Simulation summary

Crystal  Symmetry  Method  Result
Zr6VRh5  Immm  DFT-r2SCAN  Bader partial charge averaged over Zr sites 1.46 e; Bader partial charge averaged over V sites 0.08 e; Bader partial charge averaged over Rh sites -1.76 e
V3MoS6  P6322  DFT-r2SCAN  Bader partial charge averaged over V sites 1.40 e; Bader partial charge averaged over Mo sites 1.32 e; Bader partial charge averaged over S sites -0.92 e
RhAuBi2  P-3m1  DFT-r2SCAN  Bader partial charge averaged over Rh sites -0.49 e; Bader partial charge averaged over Au sites -0.50 e; Bader partial charge averaged over Bi sites 0.50 e
Ag3AuTe2  P-1  r2SCAN+rVV10  Bader partial charge averaged over Ag sites 0.20 e; Bader partial charge averaged over Au sites -0.30 e; Bader partial charge averaged over Te sites -0.15 e
Ir3Si5  P21/c, monoclinic  DFT-r2SCAN  Bader partial charge averaged over Ir sites -1.88 e; Bader partial charge averaged over Si sites 1.13 e
Ba3Sr2LaTe6  C2/m, monoclinic  r2SCAN+rVV10  Bader partial charge averaged over Ba sites 1.35 e; Bader partial charge averaged over Sr sites 1.47 e; Bader partial charge averaged over La sites 1.67 e; Bader partial charge averaged over Te sites -1.45 e
ThPuS4  P4/mmm, tetragonal  DFT-r2SCAN  Bader partial charge averaged over Th sites 2.40 e; Bader partial charge averaged over Pu sites 2.01 e; Bader partial charge averaged over S sites -1.10 e
RbAcGeO4  P21/m, monoclinic  DFT-r2SCAN  Bader partial charge averaged over Rb sites 0.88 e; Bader partial charge averaged over Ac sites 2.30 e; Bader partial charge averaged over Ge sites 2.33 e; Bader partial charge averaged over O sites -1.38 e
MoPt5  Cmmm  DFT-r2SCAN  Bader partial charge averaged over Mo sites 1.31 e; Bader partial charge averaged over Pt sites -0.26 e
LaRh2Cu3  P6/mmm  DFT-r2SCAN  Bader partial charge averaged over La sites 1.47 e; Bader partial charge averaged over Rh sites -0.59 e; Bader partial charge averaged over Cu sites -0.10 e
CaYCu3  Cmcm  DFT-r2SCAN  Bader partial charge averaged over Ca sites 1.27 e; Bader partial charge averaged over Y sites 1.71 e; Bader partial charge averaged over Cu sites -0.99 e
In7Ga5  Pmm2, orthorhombic  DFT-r2SCAN  Bader partial charge averaged over In sites 0.07 e; Bader partial charge averaged over Ga sites -0.10 e
In2Te3  C2/m, monoclinic  r2SCAN+rVV10  Bader partial charge averaged over In sites 0.83 e; Bader partial charge averaged over Te sites -0.55 e
BiMnFeCmO6  P21, monoclinic  r2SCAN+U  Bader partial charge averaged over Bi sites 1.97 e; Bader partial charge averaged over Mn sites 1.96 e; Bader partial charge averaged over Fe sites 1.50 e; ⟨q_Bader⟩(Cm) 2.13 e; Bader partial charge averaged over O sites -1.26 e
NiGeTaO6  P42nm  r2SCAN+U  Bader partial charge averaged over Ni sites 1.52 e; Bader partial charge averaged over Ge sites 2.58 e; Bader partial charge averaged over Ta sites 3.06 e; Bader partial charge averaged over O sites -1.19 e
NbAuZn2  P4/mmm, tetragonal  DFT-r2SCAN  Bader partial charge averaged over Nb sites 0.58 e; Bader partial charge averaged over Au sites -0.57 e; Bader partial charge averaged over Zn sites -0.01 e
La2EuPt3Pb3  Amm2, orthorhombic  DFT-r2SCAN  Bader partial charge averaged over La sites 1.53 e; Bader partial charge averaged over Eu sites 1.33 e; Bader partial charge averaged over Pt sites -1.37 e; Bader partial charge averaged over Pb sites -0.09 e
Ni2Mn3W(PO4)6  P1, triclinic  r2SCAN+U  Bader partial charge averaged over Ni sites 1.47 e; Bader partial charge averaged over Mn sites 1.87 e; Bader partial charge averaged over W sites 3.29 e; Bader partial charge averaged over P sites 3.89 e; Bader partial charge averaged over O sites -1.46 e
La3YCu2  Pmc21  DFT-r2SCAN  Bader partial charge averaged over La sites 0.84 e; Bader partial charge averaged over Y sites 1.22 e; Bader partial charge averaged over Cu sites -1.87 e
Ru2Pt3  R-3m, rhombohedral  DFT-r2SCAN  Bader partial charge averaged over Ru sites 0.17 e; Bader partial charge averaged over Pt sites -0.11 e
Y6GeP2S3  C2/m, monoclinic  DFT-r2SCAN  Bader partial charge averaged over Y sites 1.80 e; Bader partial charge averaged over Ge sites -2.08 e; Bader partial charge averaged over P sites -1.99 e; Bader partial charge averaged over S sites -1.57 e
Sb3Te2Se2  C2/m, monoclinic  r2SCAN+rVV10  Bader partial charge averaged over Sb sites 0.69 e; Bader partial charge averaged over Te sites -0.35 e; Bader partial charge averaged over Se sites -0.68 e
MgPd7Cu4  P-1  DFT-r2SCAN  Bader partial charge averaged over Mg sites 1.61 e; Bader partial charge averaged over Pd sites -0.35 e; Bader partial charge averaged over Cu sites 0.20 e
SrCuSi  P63/mmc, hexagonal  DFT-r2SCAN  Bader partial charge averaged over Sr sites 1.39 e; Bader partial charge averaged over Cu sites -0.58 e; Bader partial charge averaged over Si sites -0.80 e